DFT results

cadmium stannate (space group No. 12), (100) face, 10.0 Å thick film | mBEEF (remark: doubtful: it includes the strain energy of another functional's geometry) | surface energy 0.6 J/m2
Hf$_3$Sc$_2$N$_4$ (space group No. 164), (10$\bar{1}$0) face, 8.3 Å thick film | r²SCAN | surface energy 2.8 J/m2
NiIr$_4$ (space group No. 166), (10$\bar{1}$1) face, 9.3 Å thick film | r²SCAN | surface energy 3.0 J/m2
LiScAuAl (space group F-43m), (110) surface, 9.0 Å film | LDA (remark: doubtful: it includes the strain energy of another functional's geometry) | surface energy 1.6 J/m2
BiAsS$_3$ (space group No. 62), (010) face, 3.8 Å thick film | LDA | surface energy 0.3 J/m2
NaCdAs (space group F-43m), (110) surface, 4.6 Å film | r²SCAN | surface energy 0.3 J/m2
Pt$_3$V$_2$ (space group No. 139), (110) face, 5.7 Å thick film | MEAM (force field) | surface energy 2.6 J/m2
PdSbF6 (space group Fm-3m), (001) surface, 8.3 Å film | HSE06 (remark: doubtful: it includes the strain energy of another functional's geometry) | surface energy -0.1 J/m2
Ga$_4$Rh$_5$Fe (space group No. 123), (110) face, 6.3 Å thick film | HSE06 (remark: doubtful: it includes the strain energy of another functional's geometry) | surface energy 1.6 J/m2
In$_3$AgPt$_2$Y$_3$ (space group No. 189), (10$\bar{1}$0) face, 13.3 Å thick film | MACE-MPA-0 (machine-learned potential) | surface energy 1.1 J/m2
Ta$_2$TiGe$_3$Si$_3$ (space group No. 5), (001) face, 13.3 Å thick film | LDA (remark: doubtful: it includes the strain energy of another functional's geometry) | surface energy 2.5 J/m2
LaRhPdGa2 (space group P4/nmm), (100) surface, 8.7 Å film | r²SCAN | surface energy 1.3 J/m2
Rh$_4$Ir$_5$ (space group No. 139), (100) face, 16.1 Å thick film | optB88-vdW (remark: doubtful: it includes the strain energy of another functional's geometry) | surface energy 2.8 J/m2
AlRuCrHf (space group No. 216), (110) face, 6.6 Å thick film | AM05 (remark: doubtful: it includes the strain energy of another functional's geometry) | surface energy 2.5 J/m2
SnNi$_6$TeSe (space group No. 107), (100) face, 7.4 Å thick film | HSEsol (remark: doubtful: it includes the strain energy of another functional's geometry) | surface energy 1.4 J/m2
ZnIr$_5$Ta$_4$ (space group No. 123), (110) face, 8.1 Å thick film | HSE06 (remark: doubtful: it includes the strain energy of another functional's geometry) | surface energy 2.9 J/m2